Computed values

compound	symmetry	system	measured	theory	result
Li$_{5}$AgIn$_{4}$Al$_{2}$Te$_{12}$ (100) surface	I-4, no. 82	-	-	DFT-r2SCAN	surface energy 0.45 J/m2
rhombohedral perovskite potassium metaniobate	-	-	KNbO3 (perovskite type): density = 4.62 g/cm³ (X-ray cell volume)	DFT-r2SCAN	density 4.59 g/cm³; energy above competing phases -65 meV/atom; cohesive energy 5.94 eV/atom
CdI2-type titanium(IV) telluride	-	-	-	DFT-r2SCAN	root-mean-square Fermi velocity 4.51 10⁵ m/s
Hg$_{4}$Ga$_{2}$Te$_{6}$IBr	P1, no. 1	temperature: 300	-	Boltzmann equation in r²SCAN+rVV10	mean lattice thermal conductivity in r2SCAN with dispersion forces at 300 K 0.47 W/(m K); lattice thermal conductivity in its worst direction at 300 K by the Boltzmann equation in r2SCAN 0.41 W/(m K); ratio of the best direction's lattice thermal conductivity to the worst's at 300 K by the Boltzmann equation in r2SCAN 1.39; mean width of the phonons, as a share of their frequency, at 300 K by the Boltzmann equation in r2SCAN 4.17 %; share of the lattice thermal conductivity that is tunnelling between modes at 300 K by the Boltzmann equation in r2SCAN 14.68 %
Ta$_{2}$In$_{2}$CS$_{2}$	R-3m, no. 166	-	-	vdW-DF3-opt2	energy above competing phases 4 meV/atom; states at Fermi level 0.34 per eV per atom
MgAl$_{2}$As$_{2}$	R-3m, no. 166	-	-	DFT-r2SCAN	energy of formation -0.47 eV/atom
Zr$_{2}$Co$_{2}$GeTe	R3m, no. 160	-	-	DFT-r2SCAN	theoretical least direct gap 1.18 eV
Cu$_{4}$AlSi	Amm2, no. 38	spin-orbit: if heavy	-	DFT-r2SCAN	phonon-limited resistivity at 300 K along the best direction 4.19 μΩ cm; ratio of the highest to the lowest resistivity by direction 2.06; phonon-limited resistivity at 77 K by Ziman's formula in r2SCAN, with any correction for spin-orbit coupling 0.83 μΩ cm; rise of the phonon-limited resistivity with temperature at 300 K in r2SCAN, with any correction for spin-orbit coupling 0.379 % per K; Drude lifetime of the electrons at 300 K in r2SCAN, with any correction for spin-orbit coupling 25.2 fs; plasma energy in r2SCAN, with any correction for spin-orbit coupling 5.54 eV